Calculated properties

1. non-crystalline InGaZnO4 carrying 6.9 OH per nm² of surface, N atom (in C6H18N3Si; bonded to 2 C and Si; accepting an H bond from O; one of 3 alike) of reacted SiH(NMe2)3 (split into C6H18N3Si (on O) and H (on Ga)), adsorption density 0.86 nm⁻²: r2SCAN+rVV10 (remark: one small patch, and a learned potential made the glass; the surface is metastable, as it has a lower form; other products may be lower) N–C bond length 1.46 Å, N–Si bond length 1.73 Å, H-to-acceptor distance in the hydrogen bond received from oxygen 2.22 Å, vertical position with respect to the top non-H surface atom prior to adsorption 0.9 Å
2. α-cristobalite SiO2 (101) with silanol number αOH = 4.9 nm⁻² (single silanols), Hf atom (in C6H17HfN2O2; bonded to 2 N and 2 O, and to 2 O of the surface) of the adsorbed product of the step O-Hf(NEtMe)3* + H2O2 → O-Hf(NEtMe)2(OOH)* + HNEtMe (earlier: Hf(NEtMe)4 binds at O-H and loses NEtMe as HNEtMe), adsorption density 0.61 nm⁻²: PBEsol ΔSCF on r2SCAN+rVV10 geometries (remark: its lab check passed, but had no case like this; its calibration, in a metal, may not carry over; the product may have lower forms; less sure for a transition metal in a compound) Hf 4f7/2 BE (vs. E_vac of the adsorbate-free surface, one-point calibration to experiment) 20.87 eV
3. TiC (Fm-3m), randomly placed Ti vacancies, 12.0 per 100 lattice sites, or 24% of the Ti sites: DFT (PBEsol) (remark: many defects may have changed form on relaxing; some light atoms bonded to each other; not fully relaxed) typical nearest-neighbour Ti–Ti separation 2.93 Å, typical shortest Ti–C distance for each Ti atom 2.06 Å, typical nearest-neighbour C–C separation 2.85 Å
4. Heusler Ni2HfAl (Fm-3m), r2SCAN structure: DFT (PBEsol) ρλ at constant λ 9.34 ×10⁻¹⁶ Ω m²
5. gaseous triethoxyborane (B(OEt)3), C atom (bonded to 3 H and C; one of 3 alike), free molecule: PBEsol ΔSCF on r2SCAN+rVV10 geometries C 1s photoelectron peak position on a vacuum-referenced binding-energy scale calibrated with one experimental line 290.53 eV, C 1s core-level shift with respect to C bound to 4 H atoms in gaseous CH4 -0.31 eV
6. gas-phase reaction RuF6 → RuF5 + F: ωB97M-V//PBE0-D3(BJ) (remark: not checked against measurements) bond dissociation enthalpy at 298 K 152.1 kJ mol⁻¹, reaction Gibbs free energy at 298 K and 1 bar 108 kJ mol⁻¹, reaction Gibbs free energy at 500 K and 1 bar 78 kJ mol⁻¹, reaction Gibbs free energy at 700 K and 1 bar 49 kJ mol⁻¹
7. H-covered Ge(001)-2×1, with its top layer of Si, gain peak (mostly the antisymmetric stretch of H bonded to two Si) in the infrared difference spectrum (after less before, reacting groups only, field normal to the surface, 20 cm-1 line width) of the step H* + H* → H2(g) (with both atoms from the first of two neighbouring top atoms that aren't dimerised (SiH-H and SiH-H); each site atom also has an outer H), supercell cross-section 2.6 nm²: r2SCAN+rVV10 (remark: the product may have lower forms) harmonic normal-mode frequency 1618 cm^-1
8. sapphire (Al2O3), C_Al, defect charge 0, C3 point symmetry: HSE06 at r2SCAN's lattice average C–O bond length over 3 bonds to the defect C 1.396 Å
9. Ge4SSe3 (P-1), Cl_S, atomically ordered alloy, growth limit most favourable to defect formation, chlorine and sulfur chemical potentials of -1.44 and -0.6 eV, respectively, measured from the elements: r2SCAN+rVV10 with HSE06 band edges + a hydrogenic model with r2SCAN's band mass (remark: not checked against measurements) E_form at the VBM (q = 0) 1.56 eV
10. HfCl4 on the unpassivated (111) face of bixbyite-phase Y2O3, molecular adsorbate, areal density 0.52 nm⁻²: r2SCAN+rVV10 (remark: not checked against measurements; at best metastable, as a reacted form is lower in r2SCAN+rVV10) adsorption energy (negative if bound) -3.87 eV
11. *SiBrCl3 → *SiBrCl2 + *Cl on Mo3Si(110) (Si-terminated): rev-vdW-DF2 (remark: this method missed its lab check; an adsorbed state has a lower form, perhaps behind a barrier; DFT didn't follow the whole path) forward activation barrier from the adsorbed reactant 0.17 eV
12. hydroxylated monoclinic HfO2(-111) surface with terminal and bridging OH densities of 2.3 and 2.3 nm⁻², respectively, reaction O-H* + MoF6 → O-MoF5* + HF (first ligand exchange), periodic surface cell, 1.31 nm²: HSE06-D3(BJ)//r2SCAN+rVV10 (remark: r2SCAN+rVV10 missed its lab check on barriers; other bonds change too) Ea from the adsorbed state 0.73 eV, apparent activation energy (TS relative to the separated reactants) -1.86 eV, reverse barrier from the adsorbed products 0.64 eV
13. Hf(C2H4NO2)(OH)5²⁻ (aq), pentagonal bipyramidal, singlet, ligand bound by 1 amine N and 1 carboxyl O; ligand, in any protonation state: glycinate: B3LYP-D4/C-PCM with no outer waters bond distance d(O–H) for the H with the most positive atomic charge 0.966 Å, zero-point energy (ZPE) 346.2 kJ mol⁻¹, number of atoms coordinated to Hf 7
14. Si(100)-(2×1), with one Cl on each dimer atom, etch step (*Si)2(*SiCl)SiCl + H2O(g) + H2O(g) → (*Si)2(*SiCl)Si(OH) + HCl(g) + H2O(g) (H2O replacing Cl, with a second H2O as the proton's relay), 1.18 nm² cell: HSE06-D3(BJ)//r2SCAN+rVV10 (remark: r2SCAN+rVV10 missed its lab check on barriers) Ea (from the adsorbed state) 0.29 eV, E(TS) − E(separated reactants) -0.14 eV, reverse barrier from the adsorbed products 0.40 eV, overall activation energy (maximum energy rise from any state to any later state, desorption included) 0.76 eV
15. clean Ge(001) 2×1, reaction Al (second layer) + Ge (top layer) → Al (top layer) + Ge (second layer) (direct exchange between the top two layers; the two bonded atoms swap places directly, with no adatom or vacancy to help), periodic surface cell, 2.56 nm²: r2SCAN+rVV10 (remark: its electronic state is in doubt) zero-point energy correction to the activation energy -0.04 eV
16. amorphous Ga-Zn-O with Ga:Zn = 1:1, O atom (bonded to 2 Ga and 1 Zn; 3.82 Å from the defect) at interstitial H (charge -1; as a hydroxyl; nearest metals Ga at 2.4 Å, Zn at 2.4 Å, Ga at 2.7 Å, Ga at 2.8 Å and Ga at 2.8 Å): DFT (r2SCAN) (remark: not checked against measurements; a learned potential made the glass; metals trap two of the electrons, and in HSE06 such forms are almost never as stable as charge +1; includes a lasting rearrangement of the glass; without the cell's charged background, about 0.2 eV higher per unit of positive charge; with the core hole its sign may differ) ΔEB(O 1s, initial state) with respect to the pristine-film O average 0.46 eV, ΔEB(O 1s, initial state) with respect to the same site in the defect-free cell 0.04 eV
17. gas-phase reaction Ru(dmpd)2 + Si(OH)4 → Ru(OSi(OH)3)(dmpd) + Hdmpd, second reactant: a molecular model of a silanol, in a model with no Si-H; surface modeled: silica; Hdmpd: 2,4-dimethyl-1,3-pentadiene, dmpd: 2,4-dimethylpentadienyl: transition-state theory with Eckart tunneling on ωB97M-V//ωB97X-D3(BJ) (remark: not checked against measurements; part of the path wasn't followed, so the barrier may be higher) decadic logarithm of the fraction of reactive collisions in the infinite-pressure limit at 100 °C -14.4, decadic logarithm of the fraction of reactive collisions in the infinite-pressure limit at 200 °C -12.7, decadic logarithm of the fraction of reactive collisions in the infinite-pressure limit at 300 °C -11.6, decadic logarithm of the fraction of reactive collisions in the infinite-pressure limit at 400 °C -10.8
18. RhSi (P2_13), atomic site-swapping disorder, degree of long-range order η = 0.75, 1 for perfect order, 0 for a random alloy: DFT (PBEsol) (remark: the lattice partly rebuilt itself on relaxing; not fully relaxed) Fermi-level DOS per atom 0.33 states/(eV atom), ΔE per atom with respect to the ideal crystal 0.198 eV atom⁻¹
19. O dangling bond (backed by one Si) near the interface of SiO2 on Si(001) under 1.5% biaxial compression, 5.4 Å deep in a-SiO2, measured from interface 1: hybrid DFT (HSE06) (remark: one site in one model; one charge is only metastable; a nearby site is lower; a lower state of another sort isn't counted; this method missed its lab check) Fermi energy relative to the Si VBM at which charge states 0 and -1 are equally stable -0.23 eV, Ec − E(0/-1), Si 1.18 eV, ε(0/-1) − E_VBM, a-SiO2 3.61 eV, Ec − E(0/-1), amorphous SiO2 3.86 eV
20. SrCu2Sb2 (P4/nmm), r2SCAN structure: PBEsol + Boltzmann transport with a constant mean free path (remark: the same calculation in r2SCAN missed its lab check; so anisotropic that a polycrystal's value can lie far from the mean) 295 K ordinary Hall coeff. (low field, B along a, − for electrons, + for holes) 7.43 ×10⁻¹⁰ m³/C, low-field ordinary RH (295 K, H ∥ c) 2.27 ×10⁻¹⁰ m³/C, ordinary Hall effect (OHE) coefficient averaged over orientations at 295 K (weak field, negative for electrons) 5.71 ×10⁻¹⁰ m³/C
21. near-interface regular Ga–O bond, a-Al2O3 on a-In3GaZn2O8, 0.4 Å into the amorphous Al2O3 from interface 1, total charge 0, reaction: Ga-O + NH3 → Ga-NH2 + H-O: RPBE (remark: one path at one site in one model; a doubtful saddle; no saddle lies above both ends; the products have a lower arrangement; not checked against measurements) reverse barrier 0.00 eV
22. m-phase HfO2(010) film between TiN(001) contacts with 7.5 added oxygen atoms per square nanometer, model's 6 Ti atoms bonded to four N and three O in the electrode in a stack: PBEsol on r2SCAN geometries (remark: atoms' shifts narrowly missed their lab check; one small model of the interface) mean Ti 2p XPS binding-energy shift (initial-state approximation, referenced to the mean line position inside the electrode) 1.06 eV, minimum initial-state Ti 2p core-level shift relative to the mean line inside the electrode 0.99 eV, maximum Ti 2p initial-state CLS with respect to the average line position in the electrode interior 1.12 eV
23. amorphous Ga-Zn-O with Ga:Zn = 5:1, O atom (bonded to 2 Ga and 1 Zn; 3.34 Å from the defect) at interstitial H (charge +1; as a hydroxyl; nearest metals Ga at 2.3 Å, Ga at 2.4 Å, Ga at 2.5 Å, Ga at 2.5 Å and Ga at 3.1 Å): DFT (r2SCAN) (remark: not checked against measurements; a learned potential made the glass; without the cell's charged background, about 0.2 eV higher per unit of positive charge; with the core hole its sign may differ) ΔEB(O 1s, initial state) with respect to the pristine-film O average -0.56 eV, ΔEB(O 1s, initial state) with respect to the same site in the defect-free cell -0.35 eV
24. Si substituting for Ti at the coincidence interface of C54 TiSi2(001) with Ru(0001), one antisite atom per 0.79 nm², matched at 1:3 surface cells, rotated by 29.9°, Ru strained by 2% and 1.4%, with a the shortest axis and c the longest: DFT (PBEsol) (remark: the same calculation in r2SCAN missed its lab check; an idealized interface, with no sites tried inside the Ru; the conductor would break within itself first) work-of-separation change per antisite atom, Rice–Wang, TiSi2 fracture surface (embrittling if negative) -0.68 eV
25. an In dangling bond (backed by two P and one O) with added H near the interface of Al2O3 on In-terminated InP(001), 0.4 Å into the InP from interface 1, the upper cation-terminated (001) face of InP against Al2O3: hybrid DFT (HSE06) (remark: one site in one model; includes a wider rearrangement of the stack; a lower structure may be missing; not checked against measurements) binding energy (positive if bound) relative to interstitial H 9.1 Å into the InP (Fermi level at the VBM of InP) -0.66 eV, binding energy (positive if bound) relative to interstitial H 9.1 Å into the InP (Fermi level at mid-gap of InP) 0.66 eV
26. tetragonal BaTiO3 (P4mm), Ru on Ba's site: DFT (r2SCAN) (remark: the perfect host is probably unstable at 0 K; the spin is unsure) no. of unpaired e⁻ (charge -2) 0.0, on-site magnetic moment of Ru in the +2 charge state, integrated over the PAW sphere 2.83 Bohr magnetons, on-site magnetic moment of Ru in the +1 charge state, integrated over the PAW sphere 0.88 Bohr magnetons, on-site magnetic moment of Ru in the -1 charge state, integrated over the PAW sphere 1.01 Bohr magnetons
27. AlSb (F-43m), Ni on Al's site, with the pure elements as reservoirs: r2SCAN+rVV10 with HSE06 band edges (remark: not checked against measurements) formation energy ΔEf with the Fermi level at the center of the bandgap 1.58 eV, preferred defect charge q with the electron chemical potential at mid-gap -1 e
28. amorphous Si3N4 with 4.3 NH2 and 4.3 NH per nm², Mo(C6H6)2 adsorbed, 1.16 nm² cell: rev-vdW-DF2//r2SCAN+rVV10 (remark: not checked against measurements; a structure isn't fully relaxed; one patch of a glass that a learned potential made; the slab has a lower form) adsorption energy of the intact molecule, negative when bound -0.71 eV
29. L12 NbRu3, after r2SCAN structural relaxation: r2SCAN with spin–orbit coupling + Boltzmann transport with a constant mean free path (remark: the same calculation in r2SCAN missed its lab check) Hall carrier density at 295 K from the absolute value of the average Hall coefficient 7.89 ×10²² cm⁻³, carrier Hall mobility normalised to a mean free path of 1 nm at 295 K 1.61 cm²/(V s)
30. a-InGaZnO (In:Ga:Zn = 4:1:1), metal with the most spin at an O vacancy (charge +1): HSE06 on r2SCAN geometries (remark: not checked against measurements; a learned potential made the glass; this method's Ga and In couplings were 30 to 70% too small in two measured radicals; the isotropic part lacks core polarization; such forms are almost never the stable ones; most sites may ionize in a larger cell) isotropic ¹¹⁵In hyperfine coupling (mean over 9 sites where that is In) 2803 MHz, ¹¹⁵In isotropic hyperfine parameter a_iso (lower end of the range over 9 sites where that metal is In) 1439 MHz, ¹¹⁵In isotropic hyperfine constant A_iso (highest of the 9 sites at which that atom is In) 6449 MHz, scatter (1σ) of the isotropic ¹¹⁵In hyperfine coupling (over 9 sites where that is In) 1563 MHz, isotropic ¹¹⁵In hyperfine coupling (mean over the 4 sites where it's bonded to 4 O) 2820 MHz, isotropic ¹¹⁵In hyperfine coupling (mean over the 4 sites where it's bonded to 5 O) 1874 MHz
31. H* transfer to an acac ligand of Ru(acac)2* giving Ru(acac)* + Hacac* on Ru(10-15), Hacac: acetylacetone (enol), acac: acetylacetonate: RPBE//rev-vdW-DF2 (remark: close to its periodic image, so may depend on the cell's size) E_act vs. separately adsorbed reactants 1.32 eV
32. O at an interstitial site in amorphous In-Zn oxide (In:Zn = 2:1 at. ratio), at a site where it rests at charge 0 as a peroxide ion, with O bonded to Zn at 2.03 Å, In at 2.18 Å, Zn at 2.44 Å, and O bonded to Zn at 2.09 Å, In at 2.28 Å, In at 2.56 Å, Fermi level at the conduction band minimum, against ½O2: hybrid DFT (HSE06) (remark: a learned potential made the glass; not checked against measurements, and a related check on crystals missed; a single hole may be bound too weakly; one site in one model) E_f (q = -1) 0.76 eV